Computed values

DFT (PBE) gives hcp Rh (P63/mmc) (-1% [0001] uniaxial strain) (remark: doubtful) a mean Fermi velocity of 3.621 10⁵ m/s and an energy relative to the unstrained cell of 1.129 meV/atom.
WC predicts that TiSiC2 (P3m1) has a mean electron effective mass of 0.89 m_e.
DFT (PBEsol) predicts that GeS (P-6m2) has a density of 4.595 g/cm³, a mean distance to the nearest neighbour of 2.688 Å, a lattice constant a of 3.532 Å, a lattice constant c of 3.503 Å and a mean distance from the Ge site to its 6 nearest neighbours of 2.688 Å. When GeS (amorphous) is measured, the density is 3.31 g/cm³ (freshly precipitated powder).
DFT (PBE) predicts that AlInO3 (C2/m) (under an applied pressure of 6 GPa) (remark: doubtful) has a hole mass (harmonic mean over directions) of 4.103 m_e.